DFT results

formula & symmetry & case & theory & formation energy [eV] \\
\hline
YInAl2N4 & I-4 & neutral H interstitial, 40-atom cell, from the pure elements & r²SCAN+rVV10 & 1.5 \\